When the band of the skeletal bend at CH bonded to two C and Ru (mixed with the antisymmetric Ru-C stretch of CH bonded to two C and Ru; 2 modes per cell) at the reacting site after the step O-H* + RuCp2 → O-Ru(C5H5)* + CpH on hydroxylated α-Al2O3(0001), with 15.3 bridging OH per nm² (1.4 nm² cell) is calculated with rev-vdW-DF2 (remark: such values missed their lab check in r2SCAN+rVV10; the product may have lower forms), the harmonic vibrational frequency (intensity-weighted average) is 557 cm-1.
We ran r2SCAN on a complex of substitutional Hf on the Zr site and a native O interstitial in m-zirconia (defect charge of -2) (remark: such values missed their lab check) and found that its O 1s XPS binding energy shift from the pristine host (initial-state approximation, one atom 3.1 Å away from the defect center) is -0.43 eV, its O 1s XPS binding energy shift from the pristine host (initial-state approximation, one atom 3.2 Å away from the defect center) is -0.53 eV, its O 1s XPS binding energy shift from the pristine host (initial-state approximation, one atom 3.3 Å away from the defect center) is -0.36 eV, its O 1s XPS binding energy shift from the pristine host (initial-state approximation, one atom 3.5 Å away from the defect center) is -0.25 eV, its O 1s XPS binding energy shift from the pristine host (initial-state approximation, one atom 3.6 Å away from the defect center) is -0.17 eV and its O 1s XPS binding energy shift from the pristine host (initial-state approximation, one atom 3.7 Å away from the defect center) is -0.55 eV.
We ran HSE06 on r2SCAN geometries on an In atom (bonded to 6 O at 2.06 to 2.44 Å) in a-In-Ga-O (cation ratio In:Ga = 2:1) (defect-free, melt-quenched sample 7) (remark: such values missed their lab check, which had only other elements; a learned potential made the glass) and found that its ¹¹⁵In quadrupolar coupling constant C_Q is -193 MHz.
When the silicon nitride wet-etch step in which water, aided by NH3, cleaves the Si-N bond of the model cluster Si(NHSiH3)F2-NHSiH3 in aqueous solution (associative pathway, 3 additional explicit waters, etchant concentration 1 mol/L) is calculated with ωB97M-V/C-PCM//B3LYP-D4 (remark: this method missed its lab check), the Gibbs free energy of the reactant complex relative to the separated reactants at 25 °C is 33.3 kJ/mol, the ΔG‡(TS1) vs. separated reactants (Si–O formation + H transfer, 25 °C) is 42.4 kJ/mol, the Gibbs free energy of the first intermediate (adduct) relative to the separated reactants at 25 °C is -13.4 kJ/mol, the ΔG‡(TS2, H transfer) measured from the separated reactants at 25 °C is 16.5 kJ/mol, the second-intermediate free energy referenced to the free reactants (adduct, 25 °C) is 4.6 kJ/mol and the G_rel of the 3rd intermediate (adduct, T = 25 °C, zero at isolated reactants) is 25.5 kJ/mol.